| Crystal | Symmetry | Theory | Remark | E_form [eV per atom] |
|---|---|---|---|---|
| ScAg₅ | P-62m | HSE06 | - | -0.11 |
| PtIn₂ | I4/mcm | HSE06 | - | -0.53 |
| FeAsS4 | C2/m | r2SCAN+rVV10 | not the ground state | -0.32 |
| AlGa3O4 | P1 | r2SCAN | - | -1.97 |
| CdGa₄Bi₄Te | R3m | PET-OMat-S+D3(BJ) (machine-learned potential) | - | 0.02 |
| ZrTaFe₂ | P4/mmm | rMS-RPBEl | - | -0.19 |
| Hf4SbAs3Bi4 | I4mm | PET-OMat-S (machine-learned potential) | - | -0.15 |
| BaAu3Si | R3m | HSE06 | doubtful: it includes the strain energy of another functional's geometry | -0.54 |